First-principles data

crystal & space group & case & functional & result \\
\hline
MgHfAs2 & R3m & Se substituting for As (site 1 of 2), 1 in 32 & r2SCAN meta-GGA & near-Fermi-level density of states (DOS, window half-width ≈ 0.4 eV) 0.211 states/eV per atom \\
Ru2CoNiGe4 & Cm & (010) surface plane, thickness t = 7.5 Å & HSE06 hybrid DFT & vacuum work function 4.71 eV \\
Ba5Ge2Bi & Fmmm & As substituting for Ge, 1 in 8 & r2SCAN meta-GGA & substitution energy -1.49 eV \\
Ca2Ni4InSi3 & P-4m2 & - & r2SCAN meta-GGA & near-Fermi-level density of states (DOS, window half-width ≈ 0.4 eV) 0.567 states/eV per atom \\
Mg4Zr2AgAu3Ga4 & Pm & - & DFT (PBEsol) & computed VBM–CBM gap 0.00 eV \\
InSeO3F & P-1 & (001) surface plane, thickness t = 19.6 Å & HSE06 hybrid DFT & EA 3.44 eV \\
CaLaAuCu & F-43m & Eu_{Ca} center, 1-in-8 replacement & DFT (PBEsol) & unit-cell parameter a 7.206 Å; ⟨d⟩ from the doped site to its 8 NNs 3.131 Å; per-atom volume change ΔV/V_0 0.398 % \\
Ta3Mo5 & I4mm & (100) surface plane, thickness t = 6.7 Å & HSE06 hybrid DFT & near-Fermi-level density of states (DOS, window half-width ≈ 0.2 eV) 0.779 states/eV per atom \\
Rh2Pt9Au & P4/mmm & Co_{Rh} center, 1-in-4 replacement & vdW-DF2 & near-Fermi-level density of states (DOS, window half-width ≈ 0.4 eV) 1.610 states/eV per atom; electron spin polarization in an energy window around E_F -3.33 %; net magnetic moment of the simulation cell (spin only) 1.053 μB; maximum local spin moment 2.085 μB \\
Hg3SSe2 & Cmc2_1 & Cl_{Se} center, 8.33% Cl doping & r2SCAN meta-GGA & unit-cell parameter a 12.98 Å; cell length b 7.488 Å; c-axis length 7.089 Å; ⟨d⟩ from the doped site to its 4 NNs 2.951 Å; per-atom volume change ΔV/V_0 1.241 % \\
SrPdF6 & R-3 & Va_{Pd}[0] center, 32-site supercell, all Δμ = 0 relative to the elemental phases & MACE-MPA-0 (machine-learned potential) & formation energy 9.64 eV \\
KNaTa2O6 & Fm-3m & Ba substituting for K, 1 in 4 & r2SCAN meta-GGA & computed largest eigenvalue gap in the neighborhood of the Fermi level 2.818 eV; computed E_gap (HOMO-LUMO) 0.000 eV \\